Computed values

Compound & Case & Functional & Remark & Co 2p3/2 binding energy shift relative to the substrate peak [eV] & Initial-state Co 2p3/2 chemical shift referenced to the substrate signal [eV] & Final-state relaxation term in BE(Co 2p3/2) − BE(substrate Co 2p3/2) [eV] \\
\hline
(111)-oriented CoSi$_2$ with a bare surface ending in the atomic planes Si, Co, Si & surface Co atom (bonded to 7 Si, and to Si of the adsorbate; 0.4 Å below the adsorbate-free surface's top heavy atom) beside intact adsorbed SiH2(NEt2)2, coverage 0.91 per nm² & r²SCAN ΔSCF on r²SCAN+rVV10 geometries & its lab check passed, but had no case like this; partly dissociated, with a bond stretched by over 18%; at best metastable, as a reacted form is lower & 0.10 & 0.15 & -0.05 \\
clean (0001) surface of cobalt & surface Co atom (bonded to 9 Co, and to Al of the adsorbate; level with the adsorbate-free surface's top heavy atom; one of 3 alike) beside reacted AlCl3 (split into AlCl (on Co) and 2 × Cl (on Co)), coverage 1.19 per nm² & r²SCAN ΔSCF on r²SCAN+rVV10 geometries & its lab check passed, but had no case like this; other products may be lower; about the mean of a spin-split line & -0.03 & -0.11 & 0.08 \\